Calculated properties

| formula | case | method | remark | result |
|---|---|---|---|---|
| InGaZnO4 (amorphous, quench rate = 270 K/ps) | O atom (bonded to 1 In, 1 Ga and 1 Zn; 2.78 Å from the defect) at an O vacancy (charge +2; the missing O was bonded to 2 In and 2 Zn; nearest metals In at 2.4 Å, Zn at 2.4 Å, In at 2.4 Å, Zn at 2.5 Å and Zn at 3.2 Å) | LAK on r2SCAN geometries | such values missed their lab check; a learned potential made the glass | quadrupole coupling C_Q of ¹⁷O 4.90 MHz |
| a-InGaZnO (In:Ga:Zn = 2:2:1) | O atom (bonded to 2 In and 2 Ga at 1.99 to 2.31 Å), non-defective cell, melt-quench realization 5 | r2SCAN | such values missed their lab check; a learned potential made the glass | quadrupole coupling C_Q of ¹⁷O 1.94 MHz; field-gradient asymmetry η 0.39 |
| a-InGaZnO (In:Ga:Zn = 4:1:1) | O atom (bonded to 2 In and 1 Ga; to 3 In and 1 Ga without the defect; 3.48 Å from the defect) at an O vacancy (charge +2; the missing O was bonded to 2 In and 2 Zn; nearest metals In at 2.0 Å, Zn at 2.4 Å, In at 2.7 Å, Zn at 2.8 Å and In at 3.4 Å) | r2SCAN | such values missed their lab check; a learned potential made the glass; includes a lasting rearrangement of the glass | quadrupole coupling C_Q of ¹⁷O 5.39 MHz; field-gradient asymmetry η 0.51 |
| amorphous In-Ga-Zn oxide (In:Ga:Zn = 1:1:2) | O atom (bonded to 1 In and 3 Zn; 2.66 Å from the defect) at an O vacancy holding two H (charge 0; as two H on metals; the missing O was bonded to 2 In and 2 Zn; nearest metals Zn at 1.8 Å, In at 2.2 Å, In at 2.4 Å, Zn at 3.0 Å and Ga at 3.4 Å) | r2SCAN | such values missed their lab check; a learned potential made the glass | quadrupole coupling C_Q of ¹⁷O 1.13 MHz; field-gradient asymmetry η 0.47 |
| amorphous Ga-Zn oxide (Ga:Zn = 1:1) | O atom (bonded to 1 Ga and 2 Zn at 1.79 to 1.95 Å), defect-free, quenched sample 2 | r2SCAN with semicore states | such values missed their lab check; a learned potential made the glass; the sign means little, as η is near 1 | quadrupole coupling C_Q of ¹⁷O -4.74 MHz |
| a-InGaZnO (In:Ga:Zn = 2:1:1) | O atom (bonded to 3 In; 2.75 Å from the defect) at an O vacancy (charge +2; the missing O was bonded to 4 In; nearest metals In at 2.1 Å, In at 2.5 Å, In at 2.6 Å, In at 2.7 Å and Zn at 3.6 Å) | r2SCAN | such values missed their lab check; a learned potential made the glass | quadrupole coupling C_Q of ¹⁷O 5.58 MHz; field-gradient asymmetry η 0.46 |
| a-InGaZnO (In:Ga:Zn = 2:1:2) | O atom (bonded to 2 In, 1 Ga and 1 Zn; 3.54 Å from the defect) at an O vacancy holding two H (charge +2; as one H on metal and a hydroxyl; the missing O was bonded to 2 In and 2 Zn; nearest metals In at 2.2 Å, In at 2.6 Å, Zn at 2.7 Å, Zn at 3.0 Å and In at 3.8 Å) | LAK on r2SCAN geometries | such values missed their lab check; a learned potential made the glass; the structure isn't a minimum in HSE06 | quadrupole coupling C_Q of ¹⁷O -1.55 MHz |
| a-InGaZnO (In:Ga:Zn = 2:3:1) | O atom (bonded to 3 Ga and 1 Zn; to 2 Ga and 1 Zn without the defect; 3.01 Å from the defect) at interstitial H (charge -1; as H on metal; nearest metals Zn at 1.6 Å, Ga at 1.9 Å, Zn at 2.3 Å, Ga at 2.8 Å and Ga at 3.0 Å) | r2SCAN | such values missed their lab check; a learned potential made the glass; usually not the lowest form at this charge | quadrupole coupling C_Q of ¹⁷O -2.21 MHz; field-gradient asymmetry η 0.38 |
| amorphous In-Ga-Zn oxide (In:Ga:Zn = 4:2:3) | O atom (bonded to 2 In and 1 Ga; 3.07 Å from the defect) at an O vacancy (charge +2; the missing O was bonded to 3 In and 1 Ga; nearest metals In at 2.0 Å, In at 2.4 Å, In at 2.7 Å, Ga at 2.9 Å and In at 3.2 Å) | r2SCAN | such values missed their lab check; a learned potential made the glass | quadrupole coupling C_Q of ¹⁷O 4.44 MHz; field-gradient asymmetry η 0.56 |